Computed values

When the ordered Sc0.5In0.5N (010) surface [C2/m] (6.5 Å film) is calculated with PBEsol, the calculated min. direct gap is 0.301 eV.
We ran PBE on an O_i⁰ center in ordered InP0.4As0.6 [Imm2] (30-atom cell) and found that its largest displacement of a host atom is 0.590 Å.
We ran r2SCAN on a V_Sb⁰ center in Sb2Ti3W3 [R32] (32-atom cell) and found that its mean density of states in a window of roughly ±0.4 eV centred on E_F is 0.695 states/eV per atom.
We ran PBEsol on an In_Zn center (next to 4 S) in MgS3SeZn3 [R3m] (1 in 12) (remark: doubtful: the moment doesn't fit the electron count, so bands are partly filled on this k-mesh) and found that its cell spin magnetic moment is 0.684 μ_B and its max. atomic spin moment m_s is 0.161 μ_B.
We ran r2SCAN on a V_Mg⁰ center (site 1 of 2) in ordered Mg0.6Zn0.4O [R-3m] (40-atom cell) (remark: doubtful) and found that its cell spin magnetic moment is 2 μ_B.
We ran PBEsol on AlC2TaTi2 [P63/mmc] and found that its length of lattice vector a is 3.090 Å and its lattice parameter c is 18.52 Å.
We ran SCAN on NbO10Ta2V [Amm2] and found that its m_e* is 1.38 m0.
We ran PBE on ordered Sn0.25Si0.75C [P-43m] and found that its largest normal-mode wavenumber at the simulation cell's Brillouin-zone center is 772.4 cm^-1 and its ΔE_mix vs. F-43m SiC and F-43m SnC is 92.94 meV per atom.
We ran PBEsol on Ru2Fe4Co5Ni [I4/mmm] and found that its ρ is 9.779 g cm⁻³, its average nearest-neighbour interatomic distance is 2.472 Å, its length of lattice vector a is 3.581 Å, its lattice parameter c is 20.63 Å, its average distance between Ni and its 12 nearest neighbours is 2.483 Å and its average distance between Co and its 12 nearest neighbours is 2.502 Å.
When ordered Sn0.4Ge0.6 [Cm] is calculated with PET-OMat-S (machine-learned potential), the bulk elastic modulus is 45 GPa.
When Hf4SnZn [C2/m] is calculated with PBEsol, the volume is 20 Å³/atom.
We ran rev-vdW-DF2 on a V_W⁰ center in S4TaW [P-6m2] (24-atom cell) and found that its mean density of states in a window of roughly ±0.4 eV centred on E_F is 0.649 states/eV per atom.
We ran rev-vdW-DF2 on the CGe2Si3 (100) surface [I-4m2] (7.2 Å film) (remark: doubtful: it includes the strain energy of another functional's geometry) and found that its surface energy γ is 1.1 J/m2.
We ran LDA on a Mo_Se⁰ center (next to 2 Mo and 1 Ti) in Mo3S4Se4Ti [Pmm2] (24-atom cell) and found that its mean density of states in a window of roughly ±0.4 eV centred on E_F is 0.298 states/eV per atom.
We ran PBE on the Pb6S5Se (100) surface [C2/m] (19.2 Å film) and found that its surface energy γ is 0.4 J/m2.
We ran HSE06@PBE on the CN4Si2 (100) surface [Aea2] (13.8 Å film) and found that its calculated E_g is 5.2 eV.
We ran LAK on an Au_Pt center in C2Cs2Pt [P-3m1] (1 in 6) and found that its max. atomic spin moment m_s is 0.036 μ_B.
When ordered Ta0.5Nb0.5C [P4/mmm] is calculated with r2SCAN, the mean density of states in a window of roughly ±0.2 eV centred on E_F is 0.315 states/eV per atom and the ⟨v_F⟩ is 9.203 10⁵ m/s.
We ran LDA on CoNiRuSi6 [Imm2] and found that its mean density of states in a window of roughly ±0.2 eV centred on E_F is 0.393 states/eV per atom.
We ran r2SCAN on CsCl-type RuTi and found that its mean density of states in a window of roughly ±0.4 eV centred on E_F is 0.246 states/eV per atom.
When a N_O center (site 2 of 4) in IrO8Ru3 [Pmmm] (12.5% N) is calculated with TPSS, the mean density of states in a window of roughly ±0.4 eV centred on E_F is 0.550 states/eV per atom.
When the hcp Y (10-10) surface (15.6 Å film) is calculated with r2SCAN, the average nearest-neighbour interatomic distance is 3.513 Å, the film thickness t from the outermost nuclear positions is 13.60 Å and the shortest nearest-neighbor distance is 3.451 Å.
We ran r2SCAN+D3(BJ) on ordered MoS1.5Se0.5 [P21/m] (remark: doubtful) and found that its m_e* is 0.63 m0.
When the ordered Hf0.5Zr0.5O2 (100) surface [C2/m] (17.7 Å film) is calculated with PBEsol (remark: doubtful: the cells may differ in a second way, such as a distortion that only some of them made, so their differences needn't come from the stated change), the calculated E_g is 3.6 eV.